DFT results

formula; system; method; remark; core-level Hf 4f7/2 binding-energy shift (relative to the substrate's own line) [eV]; initial-state part of the Hf 4f7/2 shift (relative to the substrate's own line) [eV]; final-state (screening) part of the Hf 4f7/2 shift (relative to the substrate's own line) [eV]
amorphous HfO2 with 6.7 F per nm²; "surface Hf atom (bonded to 3 O and 4 F, and to O of the adsorbate; 2.7 Å below the adsorbate-free surface's top heavy atom) beside intact adsorbed N2O, coverage 0.84 per nm²"; r2SCAN ΔSCF on r2SCAN+rVV10 geometries; "its lab check passed, but had no case like this; one small patch, and a learned potential made the glass; the surface is metastable, as it has a lower form; less sure for a transition metal in a compound"; 0.94; 0.75; 0.19